r²SCAN+rVV10 run on a free-standing (-111) film of 5 cation layers cut from monoclinic (P21/c) HfO2, at +3% biaxial strain, bare (remark: this method missed its lab check) finished: expansion (+) or contraction (−) of the 1–2 cation layer spacing relative to bulk (numbering starts at the outermost layer, both faces averaged) = 0.3 %, expansion (+) or contraction (−) of the 2–3 cation layer spacing relative to bulk (numbering starts at the outermost layer, both faces averaged) = -0.1 %
r²SCAN run on InGaZnO4 quenched into the amorphous state at 270 K ps⁻¹, H atom (of a hydroxyl; nearest O at 0.967 and 2.32 Å; its O has In at 2.22 Å (which has 6 O), In at 2.24 Å (3 O), Zn at 2.24 Å (5 O)) at interstitial H (charge -1; as a hydroxyl; nearest metals Zn at 2.5 Å, In at 2.5 Å, In at 2.7 Å, Zn at 2.7 Å and Zn at 2.8 Å) (remark: such values missed their lab check, which had only other elements; a learned potential made the glass; the structure isn't a minimum in HSE06; it may ionize in a larger cell; metals trap two of the electrons, and in HSE06 such forms are almost never as stable as charge +1; includes a lasting rearrangement of the glass) finished: ²H NMR quadrupolar coupling parameter C_Q = 0.297 MHz, EFG asymmetry parameter η = 0.04